## FeCoNiPt [Pmmm]
vdW-DF-cx results
remark: doubtful: it includes the strain energy of another functional's geometry
energy of mixing from FeCoNi2 and FeCoPt2 in the P4/mmm structure: -20.95 meV/atom